Simulation summary

[MS-B86bl] IrCu (I41/amd): average volume per atom = 12.8 Å³/atom
[DFT (PBEsol)] Ti3InN (Pm-3m), (001)-plane biaxial strain: +2%, cell clamped out of plane (remark: without LO-TO splitting): highest Γ-point phonon frequency = 578 cm⁻¹
[DFT (PBEsol)] Be2Cd2STe3 (P-4m2): θ_D from elastic constants = 224.3 K
[DFT (r2SCAN)] tetragonal PbTiO3 (P4mm), +2% biaxial strain in the (110) plane, other dimensions held: average nearest-neighbor distance = 1.986 Å, shortest bond length from Pb to its first coordination sphere = 2.474 Å, distance from lead to the furthest atom in its first coordination sphere = 2.893 Å
[DFT (r2SCAN)] Ti2ZnPb (P4/mmm), using the Ti2ZnGa cell parameters: DOS within ~0.2 eV of E_F = 0.569 states/eV per atom, ⟨v_F⟩ = 4.485 10⁵ m/s
[DFT (r2SCAN)] Y2Cu3Zn (Cm): electron-phonon coupling constant λ = 0.538, mean free path l_e of conduction electrons at 300 K = 3.861 nm
[DFT (PBEsol)] CaCo2Si2N (I4/mmm): calculated band-gap energy = 0.00 eV
[PET-MAD-S 1.6 (machine-learned potential)] Ca2HfZrSb4 (P2/m): modulus of rigidity (Hill average) = 31.59 GPa, Hill Young's modulus E_H = 79.91 GPa, isotropic Poisson ratio (VRH) = 0.265, v_L (polycrystal) = 3.985 km s⁻¹, transverse wave speed c_T in a polycrystalline solid = 2.254 km s⁻¹, θ_D from elastic constants = 246.0 K
[DFT (PBEsol)] CsKNaSb (P-3m1), -4.5% axial strain along [11-20] at fixed cross-section: strain energy E_s = 7.982 meV/atom, uniaxial stress (tension positive) = -1.487 GPa
[DFT (r2SCAN)] Al3As2Sb (Cmc21): average volume per atom = 24.9 Å³/atom
[rVV10] ZrTe2 (R-3m): average volume per atom = 32.4 Å³/atom
[DFT (PBEsol)] CaAs2 (P21/m): max. Γ phonon freq. (computed cell) = 244.3 cm⁻¹
[DD-r2SCANH] PbGe2S2Se (Cmc21), using the PbSn2S2Se cell parameters: calculated band-gap energy = 2.03 eV
[DFT (r2SCAN)] Hf5TiSn2 (I4/mmm): formation energy per atom = -0.26 eV/atom
[DFT (r2SCAN)] CsKNa2C4 (Pmm2): average high-frequency dielectric constant = 2.751, zero-frequency electronic refractive index (directional average) = 1.659
[LDA (VWN)] Ti2Cr (Cmcm): DOS within ~0.2 eV of E_F = 1.423 states/eV per atom
[DFT (PBEsol)] MgAg2SnTe4 (I-4): min. optical phonon freq. at Γ (imag. as negative) = 27.78 cm⁻¹
[SCAN+rVV10] Au4Ag2ZnCd (I4/mmm), +1% [110] uniaxial strain: DOS within ~0.2 eV of E_F = 0.275 states/eV per atom
[hybrid DFT (HSE06)] ScBiS3 (R3c), +0.8% [1-100] uniaxial strain: unit-cell parameter a = 6.863 Å, cell length c = 17.77 Å, crystal density = 4.839 g/cc, average nearest-neighbor distance = 2.590 Å, shortest bond length from Sc to its first coordination sphere = 2.555 Å, distance from scandium to the furthest atom in its first coordination sphere = 2.633 Å
[r2SCAN+rVV10] ScTiRe4 (F-43m): average volume per atom = 16.5 Å³/atom
[r2SCAN+D3(BJ)] Cu2TeI2Br4 (P-1): crystal density = 4.973 g/cc, average nearest-neighbor distance = 2.423 Å, unit-cell parameter a = 6.841 Å, lattice constant b = 7.015 Å, cell length c = 7.566 Å, average nearest-neighbor distance for bromine atoms = 2.348 Å
[hybrid DFT (HSE06)] GaSb-I, pressurized to 4.5 GPa: calculated band-gap energy = 1.23 eV [observed: GaSb (F-43m) at ambient pressure: band gap 0.73 eV (298 K)]
[DFT (r2SCAN)] V3Zn6Al2Ga (C2/m), -0.75% biaxial strain parallel to (001): unit-cell parameter a = 9.321 Å, lattice constant b = 5.285 Å, cell length c = 6.612 Å, crystal density = 6.822 g/cc, average nearest-neighbor distance = 2.638 Å, shortest bond length from Al to its first coordination sphere = 2.642 Å
[DFT (r2SCAN)] Mo4Si2CN (P-3m1), using the Ti4Si2CN cell parameters: average nearest-neighbor distance = 2.254 Å, mean distance between the molybdenum site and the 3 closest atoms = 2.141 Å
[optB86b-vdW] Ni4CuAl3 (P4/mmm): average volume per atom = 11.7 Å³/atom
[DFT (r2SCAN)] ScHf4Ti (Amm2), +1.2% biaxial strain in the (100) plane (remark: without LO-TO splitting): highest Γ-point phonon frequency = 224 cm⁻¹
[PET-MAD-S 1.6 (machine-learned potential)] MoSiGe (P3212), +1.5% biaxial strain parallel to (0001): strain energy E_s = 6.063 meV/atom, ⟨σ_∥⟩ (tension positive) = 4.416 GPa
[r2SCAN+D3(BJ)] BeZnI2Br2 (C2): max. Γ phonon freq. (computed cell) = 481.6 cm⁻¹, mixing enthalpy with respect to I222 BeZnI4 and I222 BeZnBr4 = 3.451 meV/atom
[PET-OMat-S (machine-learned potential)] In (I4/mmm), +3% biaxial strain in the (100) plane: strain energy E_s = 4.714 meV/atom, ⟨σ_∥⟩ (tension positive) = -0.584 GPa
[DFT (PBEsol)] MgCa4O5 (I4/m): formation energy per atom = -2.93 eV/atom
[SevenNet-0+D3(BJ) (machine-learned potential)] HfSn3S3Se5 (P3m1): modulus of rigidity (Hill average) = 15.06 GPa, Hill Young's modulus E_H = 39.15 GPa, elastic tensor component C11 = 96.80 GPa, elastic tensor component C12 = 37.26 GPa, elastic tensor component C13 = 15.01 GPa, elastic tensor component C33 = 28.25 GPa
[BEEF-vdW] YNi3Cu2 (P6/mmm): formation energy per atom = -0.28 eV/atom